Calculated properties

HSE06-D3(BJ)//r2SCAN+rVV10 run on silicon (100)-(2×1) with a single fluorine on each dimer atom, etch step F2(g) → F (on a further Si and a further Si) + F (on a further Si), with the surface's Si-Si parted (the first reaction of F2 near the Ge-Si back bond of (*Si)GeF3; once the site has reacted with 2 F2; Ge in place of the reacting Si atom), A = 1.18 nm² per surface cell (remark: not checked against measurements) finished: adsorption energy before reaction (negative if bound) = -0.05 eV, reaction energy (from the separated reactants to the product) = -5.37 eV
r2SCAN+rVV10 run on hydroxylated α-cristobalite SiO2(101) with 4.9 single silanols per nm², reaction O-H* + AlMe2(OiPr) → O-AlMe(OiPr)* + CH4 (first ligand exchange), lateral cell area of 1.63 nm² (remark: not checked against measurements) finished: adsorption energy before reaction (negative if bound) = -1.65 eV, reaction energy (from the separated reactants to the separated products) = -3.20 eV, reaction energy (from the separated reactants to the adsorbed products, before desorption) = -3.37 eV, desorption energy of the gaseous product = 0.17 eV